Q: What does DD-PBE0 on HSE06 geometries give for S on O's site in monoclinic HfO2 [P21/c] (charge +3, spin 1/2, on the O site with 3 Hf at a mean 2.08 Å, about C1 symmetry) (remark: this charge is never the stable one)?
A: The summed spin population Σρ(Hf) is 0.04 electrons, the summed spin population Σρ(O) is 0.47 electrons and the summed spin population Σρ(S) is 0.49 electrons.